Sc2RuPt (P4/mmm) / r2SCAN / mean Bader charge (Sc): 1.58 e / mean Bader charge (Ru): -1.52 e / mean Bader charge (Pt): -1.63 e
NiUS3 (Pnma, no. 62) / r2SCAN / formation energy: -1.26 eV/atom